Simulation summary

PBEsol run on GaBP₂ in P4̄m2, -1.6% axial strain in the [100] direction finished: average volume per atom = 15.3 Å3/atom
r²SCAN run on InGaB₃P₅ in Cm finished: average volume per atom = 15.5 Å3/atom
HSE06+D3 run on In2SSe2 in R-3m finished: average volume per atom = 24.6 Å3/atom
r²SCAN run on MgGeN2 in I-42d, -3.6% biaxial strain in the (110) plane finished: average volume per atom = 11.2 Å3/atom